Compound  Case  Method  Remark  Thermodynamically stable charge state for all Fermi levels in the gap of amorphous InGaZnO₄ [e]
W replacing Ga near the interface of an amorphous Al₂O₃ layer on amorphous InGaZnO₄  0.5 Å into the amorphous InGaZnO4 from interface 1  HISS  one site in one model; shallow levels aren't counted; includes a wider rearrangement of the stack  3
interstitial H near the interface of amorphous SiO2 on amorphous InGaZnO4  6.0 Å into the amorphous InGaZnO4 from interface 2, bonded to 1 O at charge +1, bonded to 1 In + 1 Zn at charge -1  HISS  one site in one model; shallow levels aren't counted  1